Computed values

Within RPBE//rev-vdW-DF2, the decomposition of surface-bound Ru(C2H5) to surface-bound Ru(CH3CH) and hydrogen adatom on Ru(0001) (remark: this method puts whole depositions too far uphill) is found to have a reaction energy (each species adsorbed separately) of 0.15 eV.
the reaction Mo(PhEt)* + O* → Mo(cyclo[C(CHCH3)CHCHCHCHCH])* + OH* on Mo(111) (PhEt: ethylbenzene) was studied in optB88-vdW//rev-vdW-DF2 (remark: this method puts whole depositions too far uphill), where its reaction energy (each species adsorbed separately) equals 0.36 eV.